Simulation summary

Q: What does DFT-r2SCAN give for β-copper(I) iodide (#164)?
A: The electronic permittivity is 5.35.
Experimentally, CuI (zincblende, F-43m) has an electronic permittivity of 5.5.

Task: estimate the DFT-r2SCAN result for trigonal SrSiTeO6 (#149).
Answer: electronic permittivity 3.13, lowest optical vibration at Γ 128 cm⁻¹, highest vibration at Γ, with the longitudinal shift 822 cm⁻¹ and mean frequency of the polar vibrations 198 cm⁻¹

Q: What does DFT-r2SCAN give for trigonal HgNbO3 (#162)?
A: The electronic permittivity is 4.98.

Q: What does DFT-r2SCAN give for cubic Ba2LuPaO6 (#225)?
A: The electronic permittivity is 4.13, the lowest optical vibration at Γ is -139 cm⁻¹ and the highest vibration at Γ, with the longitudinal shift is 783 cm⁻¹.

Task: estimate the DFT-r2SCAN result for Na2Be4O5 (Cm).
Answer: electronic permittivity 2.62, lowest optical vibration 73 cm⁻¹, highest vibration at Γ, with the longitudinal shift 1184 cm⁻¹ and polar coupling factor 1/ε∞ − 1/ε0 0.251

Task: estimate the DFT-r2SCAN result for orthorhombic NaAuTe (#62).
Answer: electronic permittivity 7.00

Task: estimate the DFT-r2SCAN result for orthorhombic KNa2PO4 (#31).
Answer: electronic permittivity 2.27

Q: What does DFT-r2SCAN give for cubic scandium fluoride?
A: The electronic permittivity is 2.12, the lowest optical vibration is 136 cm⁻¹, the highest vibration at Γ, with the longitudinal shift is 665 cm⁻¹, the largest principal refractive index is 1.46 and the largest principal Born charge of Sc is 3.90 e.

Q: What does DFT-r2SCAN give for rhombohedral HgTi(BO3)2 (#148)?
A: The electronic permittivity is 4.87.

Q: What does DFT-HSE06 give for YAgO2 (R-3m)?
A: The electronic permittivity is 4.18, the lowest optical vibration at Γ is 90 cm⁻¹ and the highest vibration at Γ, with the longitudinal shift is 651 cm⁻¹.

Q: What does DFT-r2SCAN give for Rb2Hf2O5 (C2/m)?
A: The electronic permittivity is 2.98, the lowest optical vibration at Γ is -43 cm⁻¹ and the highest vibration at Γ, with the longitudinal shift is 833 cm⁻¹.

Task: estimate the DFT-r2SCAN result for rhombohedral KNa3Mg4(BO3)4 (#146).
Answer: electronic permittivity 2.36, lowest optical vibration 122 cm⁻¹, highest vibration at Γ, with the longitudinal shift 1395 cm⁻¹ and polar coupling factor 1/ε∞ − 1/ε0 0.265